DFT results

We ran PBE0-D3(BJ) on gaseous Ru(PF3)5 and found that its shortest Ru-P bond length (center to ligand) is 2.220 Å, its upper end of the range of central Ru to ligand P distances is 2.234 Å, its IAO partial charge of the central Ru atom is -0.30 e and its QTAIM charge on the central Ru is -0.12 e.